Calculated properties

DFT (PBEsol) gives the band of the Si-N stretch of NH2 bonded to Si (one mode per cell) at the reacting site after the step N-H* + SiMe3Cl → N-SiMe2Cl* + CH4 on β-Si3N4(0001) with 6.0 NH2 and 6.0 NH per nm² (1.5 nm² cell) (remark: the product may have lower forms) a d_avg of the bonds involved in the stretching mode of 1.728 angstrom.
r2SCAN+rVV10 gives the band of the antisymmetric Si-C stretch of CH3 bonded to Si (mixed with the rock of CH3 bonded to Si; skeletal bend at Si bonded to two C and two O; one mode per cell) at the reacting site after the step O-H* + SiMe3(OEt) → O-SiMe2(OEt)* + CH4 on α-cristobalite SiO₂(101) slab bearing 4.9 single silanols (≡Si-OH) per square nanometer of surface (1.6 nm² cell) (remark: the product may have lower forms) a d_avg of the bonds involved in the stretching mode of 1.846 angstrom, a Cartesian interatomic force constant along the bond of 16.2 eV/Å² and a proportion of the band due to the named motion of 47 %.